Calculated properties

In₃Al₂GaO₉ [P3̄m1, No. 164] was studied in MACE-MPA-0 (machine-learned potential), where its cell volume per atom equals 11.0 Å3/atom.

Sb2SSeTe [R3m] (+1.5% biaxial strain in the (0001) plane) was studied in PBE+D3, where its calculated band gap equals 0.32 eV.

Within r2SCAN, Ga₃PAs₂ [P3m1, No. 156] is found to have a K_0 of 77 GPa.

Within PBEsol, In3As2Sb [Imm2] is found to have a formation energy of -0.15 eV atom⁻¹.

Within PBE, FeB-type titanium monosilicide (at 6 GPa) is found to have an electronic DOS in a window of about ±0.2 eV centered on the Fermi energy of 0.296 states/eV per atom.

Within RPBE, a 2D form of ordered ReS₀.₅Se₁.₅ is found to have an electronic DOS in a window of about ±0.2 eV centered on the Fermi energy of 0.238 states/eV per atom.

ordered TaW₀.₅Mo₀.₅C₂ [Amm2, No. 38] was studied in PBE, where its electronic DOS in a window of about ±0.2 eV centered on the Fermi energy equals 0.617 states/eV per atom.

Within PBE+D3(BJ), Ag2CdSiSe4 [I-4] is found to have a cell volume per atom of 25.5 Å3/atom.

YFe₂CoH₆ [Amm2, No. 38] was studied in PBE, where its net spin moment equals 0.29 μ_B/atom.

ZnBi₂TiO₆ [R3, No. 146] was studied in MACE-MPA-0 (machine-learned potential) (remark: without LO-TO splitting), where its highest optical phonon frequency at Γ equals 643 cm-1.

Sn4P3 [R-3m] was studied in optB88-vdW (remark: doubtful: it includes the strain energy of another functional's geometry), where its formation energy equals -0.04 eV atom⁻¹.

Ru₂PdNiSi₂ [P6̄m2, No. 187] was studied in PBE, where its electronic DOS in a window of about ±0.2 eV centered on the Fermi energy equals 0.711 states/eV per atom.

RuIrNiSi₆ [I4mm, No. 107] (at 4.5 GPa) was studied in LAK, where its electronic DOS in a window of about ±0.2 eV centered on the Fermi energy equals 0.378 states/eV per atom.

Within PBEsol, Pb₂SbVO₆ [P4/mmm, No. 123] is found to have a cell volume per atom of 12.7 Å3/atom.

ordered Ge₁.₅Sn₁.₅N₄ [P6̄, No. 174] was studied in PBEsol, where its density equals 5.732 g/cm³, its nearest-neighbor distance averaged over all atoms equals 1.897 Å, its cell length a equals 8.412 Å, its c lattice constant equals 3.243 Å and its average distance from the Sn site to its 4 nearest neighbors equals 2.028 Å.

Within MACE-MPA-0+D3(BJ) (machine-learned potential), ordered Ba₀.₅Ca₀.₅ZrO₃ [Fm3̄m, No. 225] is found to have a formation energy of -3.38 eV atom⁻¹.

Ir2Cu3Al3 [P-6m2] was studied in PBE, where its formation energy equals -0.33 eV atom⁻¹.

Pb2ZrTiO6 [Pmm2] (started as Pm) was studied in SevenNet-0 (machine-learned potential), where its ΔE relative to Pmm2 equals 0.00 meV/atom.

Within PET-MAD-S 1.6 (machine-learned potential), Cu2ZnTiS4 [I-42m] is found to have a cell volume per atom of 18.8 Å3/atom.

SnWO5 [Pmc21] (-2% uniaxial strain along [001]) was studied in PBEsol, where its strain energy per atom equals 0.655 meV/atom and its tension-positive uniaxial stress equals -0.669 GPa.

VWO₅ [I4mm, No. 107] was studied in PBEsol, where its electronic DOS in a window of about ±0.2 eV centered on the Fermi energy equals 0.312 states/eV per atom.

GaAl₂AsSb₂ [P3m1, No. 156] was studied in GW (G0W0@PBE), where its calculated band gap equals 0.67 eV.

LaVO3 [Pnma] (-1% biaxial strain in the (001) plane) was studied in SevenNet-0 (machine-learned potential), where its strain energy per atom equals 1.254 meV/atom and its mean in-plane stress (negative in compression) equals -1.428 GPa.

Within PBEsol, copper dioxide [Fd3̄m, No. 227] (+2% (001) biaxial strain) is found to have a calculated band gap of 0.00 eV.